At the r²SCAN level, cubic Fe5GeO8 in F-43m shows a ρ of 5.44 g/cc, an energy above the convex hull of competing phases of 30 meV atom⁻¹ and an E_coh of 5.16 eV/atom.